{"formula": "HfTaC2", "sg": "P4/nmm", "case": "(100) surface, 9.6 Å film", "xc": "LDA", "density of states within about 0.2 eV of the Fermi level [states/eV per atom]": 0.361}
{"formula": "WMoGe4", "sg": "Cmmm", "case": "(010) surface, 8.2 Å film", "xc": "HSE06", "work function [eV]": 4.45}
{"formula": "BaCaMgAu2", "sg": "I-4m2", "case": "substitutional Cd on the Mg site, 1 of 5 replaced", "xc": "AM05", "density of states within about 0.4 eV of the Fermi level [states/eV per atom]": 0.620}
{"formula": "Zr6N2O", "sg": "Pnnm", "case": "(001) surface, 19.5 Å film", "xc": "PBEsol", "work function [eV]": 3.07}
{"formula": "MnCo2Ga3", "sg": "P4/mmm", "case": "(110) surface, d_slab = 3.9 Å", "xc": "PBEsol+DMFT", "largest lasting moment of a d shell in the paramagnet [μB]": 3.539, "largest instantaneous moment of a d shell [μB]": 3.684}
{"formula": "ZrV4Ru5", "sg": "P4/mmm", "xc": "HISS", "density of states within about 0.4 eV of the Fermi level [states/eV per atom]": 0.699}
{"formula": "H4MnAs3NS6", "sg": "R3", "xc": "r2SCAN", "largest spin moment on one atom [μB]": 4.441}
{"formula": "CaCuBi", "sg": "P4/nmm", "case": "substitutional Sb on the Bi site, 1 of 8 replaced", "xc": "PBEsol", "substitution energy [eV]": -0.51}
{"formula": "VPd3", "sg": "Pm-3m", "case": "Ni substituting for Pd, 1 in 24", "xc": "PBEsol", "density of states within about 0.4 eV of the Fermi level [states/eV per atom]": 1.002, "spin polarisation near the Fermi level [%]": 76.80, "net spin moment of the cell [μB]": 9.504, "largest spin moment on one atom [μB]": 1.393}
{"formula": "MgZrPdZn", "sg": "F-43m", "case": "(110) surface, d_slab = 4.6 Å", "xc": "WC", "work function [eV]": 3.38}
{"formula": "ZnIn8", "sg": "I4/mmm", "case": "(101) surface, d_slab = 8.2 Å", "xc": "mBEEF", "remark": "doubtful", "density of states within about 0.2 eV of the Fermi level [states/eV per atom]": 0.397}
{"formula": "Nb10Sn7", "sg": "P-31m", "case": "Cd substituting for Sn (6-fold site), 1 in 14", "xc": "r2SCAN", "density of states within about 0.4 eV of the Fermi level [states/eV per atom]": 0.550}
{"formula": "ZrSnS3Se", "sg": "Pmn21", "case": "neutral Sn interstitial, 24-atom cell, from the pure elements", "xc": "SevenNet-0+D3(BJ) (machine-learned potential)", "remark": "doubtful: the cells may differ in a second way, such as a distortion that only some of them made, so their differences needn't come from the stated change", "formation energy [eV]": 0.20}
{"formula": "ZrTiAg", "sg": "P4/nmm", "case": "(101) surface, 9.7 Å film", "xc": "r2SCAN+D3(BJ)-ATM", "work function [eV]": 3.76}
{"formula": "KInTe2", "sg": "I4/mcm", "case": "(100) surface, 12.8 Å film", "xc": "PBEsol", "theoretical smallest direct gap [eV]": 1.350}
{"formula": "Pb2HgO2Cl2", "sg": "C2/m", "case": "(010) surface, d_slab = 5.8 Å", "xc": "HSE06", "ionization energy [eV]": 6.44}
{"formula": "TiAuZn2", "case": "(110)-oriented slab, approximately 9 Å thick, with Ag on the outermost Zn sites", "xc": "vdW-DF2", "work function [eV]": 4.84}
{"formula": "TiNbAlC", "sg": "P-3m1", "case": "substitutional Hf on the Ti site, 25% Hf-doped", "xc": "PBEsol", "density of states within about 0.4 eV of the Fermi level [states/eV per atom]": 0.346}
{"formula": "Ti2InN MAX phase", "case": "substitutional Zr on the Ti site, 1 of 16 replaced", "xc": "HSE06", "density of states within about 0.4 eV of the Fermi level [states/eV per atom]": 0.388}
{"formula": "CsBr3", "sg": "R-3m", "xc": "HSE06", "theoretical band gap [eV]": 3.31}
{"formula": "Pb7S2Se2Te3", "sg": "P-1", "xc": "r2SCAN-L", "remark": "doubtful: it includes the strain energy of another functional's geometry", "formation energy [eV per atom]": -0.59}
{"formula": "ordered Ga0.375Al0.625As0.5Sb0.5", "sg": "R3m", "case": "substitutional Si on the Sb site (site 4 of 4), 1 of 12 replaced", "xc": "SevenNet-0 (machine-learned potential)", "substitution energy [eV]": 0.66}
{"formula": "NiFe", "sg": "I41/amd", "case": "(110) surface, d_slab = 9.9 Å", "xc": "HSE12s", "theoretical band gap [eV]": 0.00}
{"formula": "ordered In0.2Ga0.6Al0.2P", "sg": "Imm2", "xc": "PET-MAD-S 1.6 (machine-learned potential)", "elastic Debye temperature [K]": 402.6}